PET-OMAD-S (machine-learned potential) predicts that a neutral S monovacancy (next to 4 Cd) in CdZnS2 (No. 216) (32-atom simulation cell, with respect to the elemental phases) has a ΔE_f of 1.79 eV.

PBEsol gives a neutral Sr vacancy in SrCaGaSi (Amm2) (28-atom cell, from the pure elements) a ΔE_f of 2.81 eV.

r²SCAN predicts that a neutral Ir vacancy (14-fold site) in Ir3RhIn4 (I4/mmm) (32-atom cell, from the pure elements) has a ΔE_f of -0.25 eV.

r²SCAN gives a neutral Se monovacancy (site 5 of 5) in MgZn6Se5Te2 (No. 160) (42-atom simulation cell, with respect to the elemental phases) a ΔE_f of 4.06 eV.